Ga4AlP5 (space group Imm2) by DFT-PBE → formation energy from the elements -0.47 eV per atom